Calculated properties

RbAlPH in No. 186, (11-20) surface plane, 4.0 Å film by HSE03 => theoretical smallest direct gap 2.865 eV
rubidium in No. 139, (001) surface plane, 5.3 Å film by WC (remark: doubtful) => average DOS within approximately ±0.2 eV of the Fermi level 0.821 states/eV per atom
Co3Si in No. 194, Ti(Si) defect, 1 in 6 by mBEEF => energy of substitution 0.44 eV
monoclinic aluminum niobate by LDA => theoretical width of the largest electronic gap close to EF 3.571 eV, theoretical gap between the highest occupied and lowest unoccupied levels 3.571 eV